rev-vdW-DF2 gives the surface reaction CNH₂_ads → CNH_ads + H_ads on single-crystal Ru(10-15) (remark: not checked against measurements) a reaction energy (each species adsorbed separately) of -0.69 eV.

rev-vdW-DF2//r2SCAN+rVV10 predicts that the reaction [CHO2]* + MoO2Cl2 → Cl* + [CHO2]MoO2Cl at a full inhibitor layer of HCOOH (bound by HCOOH + NH2* → CHO2* + NH3; 4.3 per nm²), less one molecule per cell, on a-Si₃N₄ surface bearing 4.3 NH₂ groups and 4.3 NH groups per nm² (cell footprint 1.16 nm²) (remark: not checked against measurements; its edge-sharing tetrahedra may be unusually reactive; one patch of a glass that a learned potential made; the slab has a lower form) has a reaction energy (from the separated reactants to the adsorbed products) of -0.01 eV.

r2SCAN+rVV10//rev-vdW-DF2 predicts that the surface reaction CH₂CH₂CH₂C_ads → CHCH₂CH₂C_ads + H_ads on single-crystal Ir(111) (remark: not checked against measurements) has a reaction energy (each species adsorbed separately) of -0.03 eV.

rev-vdW-DF2 predicts that CCHCHC(C)O* → CHCHC* + CCO* on Rh(211) (remark: not checked against measurements) has a reaction energy (each species adsorbed separately) of -0.04 eV.

r2SCAN+rVV10 gives the reaction O-H* + MoOCl4 → O-MoOCl3* + HCl on hydroxylated SiO₂(101) in the α-cristobalite phase with 4.9 single (Q³) silanol sites per nm² (cell footprint 1.63 nm²) (remark: not checked against measurements) a reaction energy (from the separated reactants to the adsorbed products) of -0.71 eV, a reaction energy (from the separated reactants to the separated products) of -0.21 eV and a desorption energy of the gaseous product of 0.51 eV.

RPBE//rev-vdW-DF2 gives the reaction AlH2F* → AlHF* + H* on Al-terminated γ-TiAl(110) (remark: this method puts whole depositions too far uphill; a bond is so stretched that an adsorbate may be little more than its pieces) a reaction energy (each species adsorbed separately) of -0.31 eV.

r2SCAN+rVV10//rev-vdW-DF2 predicts that the surface reaction Pt(CH₃)_ad → Pt_ad + CH₃_ad on PtSi(011) (Si-terminated, b < a < c axis convention) (remark: this method puts whole depositions too far uphill) has a reaction energy (each species adsorbed separately) of -0.62 eV.

optB88-vdW//rev-vdW-DF2 predicts that the reaction Mo(cyclo[C(CH2CH2)CHCHCHCH])(EtCp)* → Mo(EtCp)* + cyclo[C(CH2CH2)CHCHCHCH]* on Mo(110) (remark: this method puts whole depositions too far uphill) has a reaction energy (each species adsorbed separately) of -0.14 eV.